DFT results

r2SCAN+rVV10 with HSE06 band edges run on cubic ZnGa2O4(111)/cubic K2Te(111) finished: valence-band edge of ZnGa2O4 above that of K2Te = -1.31 eV, conduction-band edge of ZnGa2O4 above that of K2Te = 0.324 eV